Calculated properties

Formula & Case & Functional & Remark & Result \\
\hline
reaction Al(CH3)(Cp)* → Al(CH3)* + (Cp)* on Al-terminated Al3Ti(110) & - & rev-vdW-DF2 & - & d$_{TS}$(Al-C), breaking bond 2.54 Å; transition-state imaginary-mode wavenumber with immobile slab atoms, sign dropped 29 cm-1; net Bader charge of the adsorbate at the transition state -0.61 e; ZPVE correction to the forward barrier height -0.03 eV \\
formation of CH$_{4}$* and Al* from Al(CH$_{3}$)* and H* on Mo(111) & - & rev-vdW-DF2 & - & d$_{TS}$(Al-C), breaking bond 3.67 Å; C–H distance in the transition state, forming bond 1.57 Å; transition-state imaginary-mode wavenumber with immobile slab atoms, sign dropped 838 cm-1; net Bader charge of the adsorbate at the transition state 0.00 e; ZPVE correction to the forward barrier height -0.01 eV \\
cleavage of Al(CH$_{3}$)$_{3}$* into Al(CH$_{3}$)$_{2}$* and CH$_{3}$* on the aluminum-terminated (001) face of theta-CuAl$_{2}$ already bearing 6.8 adsorbed CH$_{3}$ per square nanometer & simulation cell of 1.46 nm² in the surface plane & rev-vdW-DF2 & the surface itself rearranges; the layer rearranges into a higher form than its reference, and a lower one may exist & d$_{TS}$(Al-C), breaking bond 2.92 Å; transition-state imaginary-mode wavenumber with immobile slab atoms, sign dropped 33 cm-1; net Bader charge of the adsorbate at the transition state -0.57 e; ZPVE correction to the forward barrier height 0.02 eV \\
the reaction Al(C2H5)Cl* → AlCl* + C2H5* on Al/Ir-terminated IrAl(110) & - & rev-vdW-DF2 & - & d$_{TS}$(Al-C), breaking bond 2.78 Å; transition-state imaginary-mode wavenumber with immobile slab atoms, sign dropped 51 cm-1; net Bader charge of the adsorbate at the transition state 0.77 e; ZPVE correction to the forward barrier height -0.01 eV \\
reaction Al(EtCp)(CH3)* → Al(CH3)* + (EtCp)* on Al/Co-terminated CoAl(110) & - & rev-vdW-DF2 & - & d$_{TS}$(Al-C), breaking bond 2.68 Å; transition-state imaginary-mode wavenumber with immobile slab atoms, sign dropped 163 cm-1; net Bader charge of the adsorbate at the transition state 0.03 e; ZPVE correction to the forward barrier height 0.01 eV \\
Al(CH$_{3}$)F* → AlF* + CH$_{3}$* on Al-terminated Al$_{3}$Ta(110) & - & rev-vdW-DF2 & the saddle has no imaginary mode on a rigid slab & d$_{TS}$(Al-C), breaking bond 4.04 Å; ZPVE correction to the forward barrier height -0.02 eV \\
the reaction Al(CH2CHCH2)* → Al* + CH2CHCH2* on Al/Rh-terminated RhAl(110) & - & rev-vdW-DF2 & - & d$_{TS}$(Al-C), breaking bond 2.92 Å; transition-state imaginary-mode wavenumber with immobile slab atoms, sign dropped 76 cm-1; net Bader charge of the adsorbate at the transition state 0.28 e; ZPVE correction to the forward barrier height -0.03 eV \\
Al(CH2CHCH2)Cl2(a) → AlCl2(a) + CH2CHCH2(a), NiAl(110), Al/Ni termination & - & rev-vdW-DF2 & - & d$_{TS}$(Al-C), breaking bond 2.68 Å; transition-state imaginary-mode wavenumber with immobile slab atoms, sign dropped 62 cm-1; net Bader charge of the adsorbate at the transition state -0.34 e; ZPVE correction to the forward barrier height -0.02 eV \\
Al(C$_{2}$H$_{5}$)$_{3}$* → Al(C$_{2}$H$_{5}$)$_{2}$* + C$_{2}$H$_{5}$* on Al-terminated RuAl(100) & - & rev-vdW-DF2 & - & d$_{TS}$(Al-C), breaking bond 3.75 Å; transition-state imaginary-mode wavenumber with immobile slab atoms, sign dropped 149 cm-1; net Bader charge of the adsorbate at the transition state -0.51 e; ZPVE correction to the forward barrier height -0.05 eV \\
reaction AlH(CH$_{3}$)Cl* → AlHCl* + CH$_{3}$* on Al-terminated γ-TiAl(110) & - & rev-vdW-DF2 & - & d$_{TS}$(Al-C), breaking bond 2.49 Å; transition-state imaginary-mode wavenumber with immobile slab atoms, sign dropped 38 cm-1; net Bader charge of the adsorbate at the transition state -1.21 e; ZPVE correction to the forward barrier height -0.03 eV \\
Al(CH$_{3}$CH(CH$_{2}$)CH$_{3}$)2Cl(ad) → Al(CH$_{3}$CH(CH$_{2}$)CH$_{3}$)Cl(ad) + CH$_{3}$CH(CH$_{2}$)CH$_{3}$(ad) on Al$_{3}$Sc(111) (Al/Sc-terminated) & - & rev-vdW-DF2 & - & d$_{TS}$(Al-C), breaking bond 2.86 Å; transition-state imaginary-mode wavenumber with immobile slab atoms, sign dropped 106 cm-1; net Bader charge of the adsorbate at the transition state -1.22 e; ZPVE correction to the forward barrier height -0.02 eV \\
reaction Al(hfac)(CH3)2* → Al(hfac)(CH3)* + CH3* on Ru(0001) & hfac: hexafluoroacetylacetonate & rev-vdW-DF2 & - & d$_{TS}$(Al-C), breaking bond 2.16 Å; transition-state imaginary-mode wavenumber with immobile slab atoms, sign dropped 138 cm-1; net Bader charge of the adsorbate at the transition state -0.93 e; ZPVE correction to the forward barrier height -0.02 eV \\